Task: estimate the r2SCAN meta-GGA result for ordered Sn₀.₅Si₀.₅O₂ [I4̄] (-2.4% [001] uniaxial strain).
Answer: energy relative to the unstrained cell 0.844 meV/atom and uniaxial stress, positive in tension -0.527 GPa

Q: What does WC give for BaBe2N2 [I4/mcm]?
A: The calculated smallest direct gap is 1.315 eV.

Task: estimate the DFT (PBEsol) result for WMo2Ru [Fm-3m].
Answer: density of states within about 0.2 eV of the Fermi level 1.229 states/eV per atom, mean Fermi velocity 3.750 10⁵ m/s, shear modulus (Hill average) 97.31 GPa, Young's modulus (Hill average) 263.3 GPa, elastic constant C11 395.0 GPa and elastic constant C12 249.3 GPa

Q: What does revPBE give for fluorite-type TiH₂?
A: The density of states within about 0.2 eV of the Fermi level is 0.590 states/eV per atom and the mean Fermi velocity is 1.883 10⁵ m/s.

Task: estimate the PET-OMAD-S (machine-learned potential) result for ordered Ga₀.₅In₀.₅P [P3m1].
Answer: energy of formation -0.27 eV/atom

Q: What does DFT-LDA give for ordered In₀.₅Ga₀.₅N [R3̄m]?
A: The volume is 10.7 Å³/atom.

Task: estimate the r2SCAN+SOC result for Al₂Mo [P6/mmm].
Answer: bulk modulus 166 GPa

Q: What does DFT-LDA give for wurtzite CdSe [P6₃mc]?
A: The mean electron mass is 0.04 m_e.
In the lab, it shows an electron mass of 0.13 m_e (mean value).